| crystal | method | remark | result |
|---|---|---|---|
| junction between Al0.3125Ga0.6875N and AlN, pseudomorphic on AlN(0001) | HSE06+SOC | this method failed a lab check: barrier for holes | hole barrier from the first layer into the second 0.607 eV |
| amorphous Dy0.6Hf0.4O1.7 on GaN | dielectric-dependent PBE0 | a learned potential made the glass; 4f levels left out | calculated insulator gap 6.061 eV |
| HfO2(010) [Pbca]/fcc Cu(100) | r2SCAN+rVV10 | an idealized interface; this method failed its lab check | inverse interface capacitance with frozen ions -0.4 m²/F; added equivalent oxide thickness with frozen ions -0.2 Å |
| hexagonal V2AlC(0001)/hexagonal Ru(10-11) | r2SCAN+rVV10 | - | work of separation 6.30 J/m²; shortest distance across 2.34 Å; contact potential -0.22 eV |
| ZrSi/Si(100), with segregated Ag | r2SCAN with HSE06 band edges | this method failed its lab check | electron barrier 0.54 eV; hole barrier 0.58 eV |
| Er2Pt/AlN(0001) | r2SCAN with HSE06 band edges | this method failed its lab check; 4f levels left out | electron barrier 2.67 eV; hole barrier 2.94 eV |
| ScB2/Si(111) | r²SCAN | - | interface energy 1.20 J/m² |
| monoclinic Nb2O5(100)/tetragonal Bi2O2Te(112) heterojunction | r2SCAN+rVV10 with HSE06 band edges | - | valence offset (film less substrate) -3.60 eV |